Computed values

initially bare monoclinic ZrO2(-111), after adsorbing 10.5 HBr per nm², removal of one surface atom as ZrBr4(g), 1.33 nm² cell | RPBE//r²SCAN+rVV10 (remark: not checked against measurements; a rebuilt layer, which a real surface needn't reach; an upper bound) | removal energy (at the easiest site found, with any ligands taken from the surface) -1.19 eV